Simulation summary

| Compound | Space group | Case | Functional | Remark | Result |
|---|---|---|---|---|---|
| gas-phase oxidative addition TaHCp2 + HF → TaH2Cp2F | - | - | ωB97X-D3(BJ) | - | S(TS) − S(separated reactants) at 298 K and 1 bar on the singlet spin surface -158.3 J/(mol K); ZPE(TS) − ΣZPE(isolated reactants) for the singlet path 1.1 kJ mol⁻¹ |
| gaseous CrO2(NMe2)2 | - | name: bis(dimethylamido)dioxochromium | ωB97M-V//ωB97X-D3(BJ) | - | change in anion energy upon geometry optimization from the neutral structure -0.81 eV |
| SiO2(101) (α-cristobalite, 4.9 single silanols/nm²) | - | those unreacted O-H bonds that were held in place (5 per cell) around the step O-H* + Hf(OEt)4 → O-Hf(OEt)3* + EtOH, 1.6 nm² cell | finite-field PBEsol | not checked against measurements; each bond is taken as a local mode | integrated molar absorption coefficient summed over their IR stretching bands (before the step, field normal to the surface) 35 km/mol |
| hydroxylated monoclinic ZrO2(-111), with 2.3 terminal OH, 2.3 bridging OH and 2.3 H2O per nm² | - | recoil ejection of H2O from the surface, kick along the outward normal to the group H2O as a whole, which has 1 O-Zr bond to the surface and whose O lies 0.23 Å below the highest atom, 1.33 nm² cell at 0 K | r²SCAN | not checked against measurements | frozen-geometry removal energy E_rem of neutral H2O 1.56 eV |
| bare W(110) | - | ordered monolayer of the phosphonic acid C6H2F5O3P (R-PO(OH)2 → RPO3H* + ½ H2, R = pentafluorophenyl), 2.83 molecules per nm², 1 per cell | rev-vdW-DF2 | not checked against measurements | SAM formation energy per molecule vs the unfunctionalized surface and gas-phase precursor (negative if exothermic) -2.87 eV; reaction energy per unit area relative to the uncoated surface and gas-phase molecules (negative = favorable) -8.1 eV/nm²; work function of the bare surface 5.07 eV |
| GaN | P63mc | interstitial Li at the perfect basal screw dislocation, Burgers vector 1/3⟨11-20⟩, line along ⟨11-20⟩, core structure: shuffle set, in the middle of a six-membered ring, one defect per 12.7 Å of line | HSE06 on r2SCAN geometries | not checked against measurements | ground-state charge of the core-segregated defect with E_F at the middle of the band gap 1 e; lowest-formation-energy charge state in the bulk crystal, E_F at midgap 1 e; core-site defect level (+1/0) above bulk E_v 2.28 eV; core-site defect level (0/-1) above bulk E_v 2.39 eV |
| aqueous cleavage of the Si-O bond of Si(OH)3-OGe(OH)3 (a cluster model of SiGe's oxide) by HF with H3PO4 | - | 3 further explicit waters, etchant at 1 mol/L, its parts already together, associative path | PBE0-D3(BJ)/SMD//B3LYP-D4 | this method missed its lab check | G_rel of the product complex (25 °C, reference: infinitely separated reactants) -14.0 kJ mol⁻¹ |
| reaction MoO2(acac)2* → MoO2(CH3C(O)CHC(CH2)O)(acac)* + H* on Mo(321) precovered with 5.4 CH3 per nm² | - | 1.67 nm² cell, acac: acetylacetonate | harmonic transition-state theory on optB88-vdW//rev-vdW-DF2 | the same calculation in rev-vdW-DF2 missed its lab check on clean surfaces' barriers; the layer rearranges into a higher form than its reference, and a lower one may exist; a stray imaginary mode, so a lower structure may lie near; the search may have missed a lower arrangement of the layer; may be too fast, as any rise to the separated fragments isn't counted | log10 k_fwd (s⁻¹) at 200 °C 7.8; log10 k_fwd (s⁻¹) at 300 °C 8.9; log10 k_fwd (s⁻¹) at 400 °C 9.7 |
| amorphous In-Ga oxide (In:Ga = 3:1) | - | O atom (bonded to 4 In; 3.35 Å from the defect) at interstitial H (charge +1; as a hydroxyl; nearest metals Ga at 2.5 Å, In at 2.5 Å, In at 2.6 Å, In at 2.6 Å and In at 3.1 Å) | LAK on r2SCAN geometries | such values missed their lab check; a learned potential made the glass | ¹⁷O quadrupole coupling constant (C_Q) 3.16 MHz |
| wurtzite AlN | - | lithium substitutional on aluminum paired with a sulfur substitutional on nitrogen, charge 0, spin 1/2, about Cs symmetry, nucleus: Al with 4 N at 1.89 to 1.90 Å, 1.89 Å from the atom with the most spin | DD-PBE0 on HSE06 geometries | - | ²⁷Al quadrupolar coupling constant 3.69 MHz; spin density integrated over the atom's Voronoi cell -0.004 electrons |
| diamond cubic Si | - | gold at a substitutional site paired with chromium at an interstitial site, charge 0, spin 3/2, about C3v symmetry, nucleus: Cr with 9 Si at 2.51 to 2.75 Å and 1 Au at 2.61 Å, part of the defect and with the most spin | DD-PBE0 on HSE06 geometries | may be spin-contaminated; sensitive to the k-mesh | spin density integrated over the atom's Voronoi cell 3.288 electrons |
| fully NH-covered TiN(111), with NH on the N sites that continue the bulk lattice | - | Ti atom (in I3Ti; bonded to 3 I, and to 3 N of the surface) of the adsorbed product of the step N-H* + TiI4 → N-TiI3* + HI, coverage 1.08 per nm² | PBEsol ΔSCF on r2SCAN+rVV10 geometries | not checked against measurements; an idealized termination; the product may have lower forms; less sure for a transition metal in a compound | core-level Ti 2p3/2 binding-energy shift (relative to Ti bonded to 4 I in gaseous titanium tetraiodide, after adding the adsorbate-free surface's work function) -4.97 eV |
| reaction Co(CH3CH(CH3)NC(CH2)NCH(CH3)CH3)(iPr-amd)* → Co(iPr-amd)* + CH3CH(CH3)NC(CH2)NCH(CH3)CH3* on Co/Si-terminated CoSi2(110) | - | iPr-amd: N,N'-diisopropylacetamidinate | harmonic transition-state theory on optB88-vdW//rev-vdW-DF2 | the same calculation in rev-vdW-DF2 missed its lab check on barriers; no saddle was found on the path | log10 k_fwd (s⁻¹) at 200 °C 10.6; log10 k_fwd (s⁻¹) at 300 °C 11.0; log10 k_fwd (s⁻¹) at 400 °C 11.3; 300 °C reverse rate constant per site at unit coverages, log10(k/s⁻¹) -9.9 |
| lanthanum in place of an tungsten atom in amorphous W2C | - | mean over sites | r²SCAN | not checked against measurements; a learned potential made the glass | substitutional formation energy referenced to bulk La and bulk W 1.07 eV |
| amorphous indium-gallium oxide (2:1 In:Ga) | - | O atom (bonded to 2 In and 1 Ga; 3.02 Å from the defect) at an O vacancy (charge +2; the missing O was bonded to 3 In; nearest metals In at 2.3 Å, In at 2.6 Å, Ga at 2.9 Å, In at 3.3 Å and Ga at 3.4 Å) | HSE06 on r2SCAN geometries | such values missed their lab check; a learned potential made the glass | ¹⁷O quadrupole coupling constant (C_Q) 4.62 MHz |
| amorphous indium-zinc oxide (5:1 In:Zn) | - | O atom (bonded to 3 In; 1.82 Å from the defect) at interstitial H (charge -1; as a hydroxyl; nearest metals In at 2.5 Å, In at 2.6 Å, In at 2.6 Å, In at 2.8 Å and In at 2.9 Å) | r²SCAN | not checked against measurements; a learned potential made the glass; it may ionize in a larger cell; metals trap two of the electrons, and in HSE06 such forms are almost never as stable as charge +1; without the cell's charged background, about 0.2 eV higher per unit of positive charge; with the core hole its sign may differ | initial-state chemical shift of the O 1s binding energy from its mean in the defect-free film -0.24 eV; O 1s binding energy shift without final-state effects, relative to the same atom in the absence of the defect 0.38 eV |
| bilayer of H-WSeTe (Se-W-Te from the bottom) in AbA BaB stacking | - | sites lettered from the bottom, anions in capitals | optB86b-vdW | not checked against measurements | absolute VBM position (referenced to the vacuum above) -4.205 eV; vacuum-aligned CBM (top-side vacuum reference) -3.360 eV |
| amorphous indium-gallium oxide (1:1 In:Ga) | - | In atom (bonded to 5 O at 2.02 to 2.21 Å), defect-free, quenched sample 7 | r²SCAN | such values missed their lab check, which had only other elements; a learned potential made the glass; the sign means little, as η is near 1 | ¹¹⁵In NQCC (C_Q) 365 MHz; asymmetry parameter η of the electric field gradient tensor 0.93 |
| RuF5 + HBr → RuBrF4 + HF protolysis transition state in the gas phase | - | quartet path | ωB97X-D3(BJ) | - | H···F separation in the nascent bond 1.37 Å; MBO of the forming H–F bond 0.23 |
| SiO2/Si(001) | - | Si dangling bond (backed by three Si, a centre of the Pb family) near the interface, 0.9 Å into the Si from interface 1, total charge 0, reaction: Si-F + H2O → Si-OH + HF | r2SCAN + transition-state theory with a kT/h prefactor | one path at one site in one model; the products have a lower arrangement; not checked against measurements | log10 k_−1 (k_−1 in s⁻¹, reverse step, ZPE-corrected) at 125 °C 3.5; log10 k_−1 (k_−1 in s⁻¹, reverse step, ZPE-corrected) at 400 °C 7.6 |
| pristine Cu(111) | - | C atom (bonded to H, O and 2 C; C-O 1.44 Å, C-C 1.51 Å; one of 3 alike) of intact adsorbed Ti(OiPr)4, coverage 0.67 per nm² | r2SCAN ΔSCF on r2SCAN+rVV10 geometries | not checked against measurements | core-level C 1s binding-energy shift (relative to C bonded to H, O and 2 C in gaseous Ti(OiPr)4, after adding the adsorbate-free surface's work function) -0.45 eV; initial-state part of the C 1s shift (relative to C bonded to H, O and 2 C in gaseous Ti(OiPr)4, after adding the adsorbate-free surface's work function) 1.59 eV; final-state (screening) part of the C 1s shift (relative to C bonded to H, O and 2 C in gaseous Ti(OiPr)4, after adding the adsorbate-free surface's work function) -2.04 eV |
| amorphous multicomponent oxide with In, Ga and Zn cations in a mole ratio of 3:1:2 | - | O atom (bonded to 2 In and 1 Zn; 3.04 Å from the defect) at an O vacancy (charge +2; the missing O was bonded to 2 In, 1 Ga and 1 Zn; nearest metals In at 1.9 Å, Ga at 2.0 Å, In at 2.6 Å, In at 2.9 Å and Zn at 3.2 Å) | HSE06 on r2SCAN geometries | such values missed their lab check; a learned potential made the glass; includes a lasting rearrangement of the glass | ¹⁷O quadrupole coupling constant (C_Q) 4.48 MHz |
| zinc-blende InP | - | phosphorus-on-indium antisite paired with an indium-site vacancy, charge 0, spin 1/2, about Cs symmetry | DD-PBE0 on HSE06 geometries | a lower, rearranged state exists | total indium spin population 0.05 electrons; total phosphorus spin population 0.95 electrons |
| free-standing (111) slab of polar orthorhombic (Pca21) Hf0.5Zr0.5O2 with 6 cation layers | - | polar axis c, Hf and Zr in alternate planes, 1×2 cell, with 2 × (OH⁻ added on the positive face and H⁺ added on the negative face), doped with 1 Si for Hf per 91 Å² cell, dopants in the outermost cation layer at the polarization's positive face | r2SCAN on r2SCAN+rVV10 geometries | not checked against measurements; includes a lasting rearrangement of the host | reaction energy for Si doping from alpha-cristobalite, expelling monoclinic-phase HfO2 0.805 eV per Si |
| a shorted capacitor of wurtzite AlN (0001) between Pt(111) electrodes | - | 8 cation planes thick, fcc Pt strained to fit the film, abrupt single-domain model, with 1/3 H added for each outermost cation at its top interface, polarized away from the top interface, planes counted from the interface that the polarization points away from | r2SCAN+rVV10 | not checked against measurements; an electrode reconstructed | DOS at the Fermi level in cation layer 1 0.0044 per eV per cation; DOS at the Fermi level in cation layer 2 0.00074 per eV per cation; DOS at the Fermi level in cation layer 3 7.7e-05 per eV per cation; DOS at the Fermi level in cation layer 4 2.4e-05 per eV per cation; DOS at the Fermi level in cation layer 5 9.6e-05 per eV per cation; DOS at the Fermi level in cation layer 6 0.00054 per eV per cation |
| parallel bilayer of H-WTe2 on PtS2 midway between AbC AbA and AbC BcB stacking | - | sites lettered from the bottom, anions in capitals, strained to a common lattice | r2SCAN+rVV10 | not checked against measurements | energy relative to AbC AbA stacking 9.27 meV per unit cell; interlayer separation measured between the facing planes of atoms 3.382 Å; ΔV (top vacuum − bottom vacuum) 278.9 mV |
| aqueous Si-Ge scission with NH2O⁻ as the etching species (Si(OH)3-GeH3 cluster for SiGe) | - | 3 further explicit waters, etchant at 1 mol/L, associative path | ωB97M-V/C-PCM//B3LYP-D4 | this method missed its lab check; ωB97M-V's barriers for Ge and SiGe are far above those from measured etch rates | activation free energy at 25 °C (largest rise from the reactants or any earlier minimum) 45.9 kJ mol⁻¹; log10 of the per-bond transition state theory rate in s⁻¹ at 25 °C in 1 M etchant 4.7 |
| gaseous SnH(OH)3 | - | name: hydridotrihydroxotin | binary-encounter-Bethe (BEB) theory on Hartree-Fock orbitals with an ωB97M-V threshold | this method missed its lab check | maximum total electron-impact ionization cross section 8.67 Å² |
| TaC | Fm-3m | vacancy-mediated lanthanum diffusion, on Ta's site, paired with a vacancy of Ta | r²SCAN | - | Bader charge on La in the most stable configuration 1.46 e; magnetic moment of La in the lowest-energy state 0 μB; ΔV_rel (ground state) 11.7 Å3; shortest La–C interatomic distance in the most stable configuration 2.40 Å |
| the gas-phase protolysis InFI2 + HI → InI3 + HF | - | - | ωB97X-D3(BJ) | - | length of the reacting In–F bond in the first reactant 1.94 Å; Mayer bond order of the reacting In-F bond in the first reactant 0.86; Hirshfeld stockholder charge of the first reactant's indium atom 0.58 e; length of the reacting H–I bond in the second reactant 1.61 Å; Mayer bond order in reactant 2 of the H–I bond involved in the reaction 0.99 |
| amorphous Al2O3/amorphous In3GaZn2O8 heterostructure | - | O atom (bonded to 2 Al at 1.72 to 1.73 Å and 1 In at 2.24 Å; 2.9 Å from the defect's centre; 0.6 Å into the amorphous In3GaZn2O8 from the interface) at an O vacancy (charge 0; 1.2 Å into the amorphous Al2O3 from the interface) in a stack | HSE06 ΔSCF | atoms' shifts narrowly missed their lab check; one small model of the interface | O 1s core-level shift relative to the same atom in the defect-free structure -0.20 eV |
| low-density non-crystalline InGaZnO4 (mass density 5.24 g/cm³) | - | O atom (bonded to 2 Ga and 1 Zn; 2.50 Å from the defect) at an O vacancy with one H 3.1 Å away (charge -1; as H on metal; the missing O was bonded to 1 In, 2 Ga and 1 Zn; the metals nearest to the vacant site are Zn at 1.6 Å, In at 2.0 Å, Ga at 2.3 Å, In at 3.2 Å and Ga at 3.4 Å) | r²SCAN | not checked against measurements; a learned potential made the glass; it may ionize in a larger cell; metals trap two of the electrons, and in HSE06 such forms are almost never as stable as charge +1; without the cell's charged background, about 0.2 eV higher per unit of positive charge; with the core hole its sign may differ | initial-state chemical shift of the O 1s binding energy from its mean in the defect-free film 0.32 eV; O 1s binding energy shift without final-state effects, relative to the same atom in the absence of the defect 0.30 eV |